Calculated properties

Mo (bcc) sigma-5 (310)[001] symmetric tilt boundary containing Pt, solute replacing Mo at 2.1 Å from the GB plane, coverage of 1 atom per 0.78 nm² / r²SCAN (remark: this method missed its lab check) / E_seg vs. substitutional solute in bulk Mo (E_seg < 0: segregation favored): -0.72 eV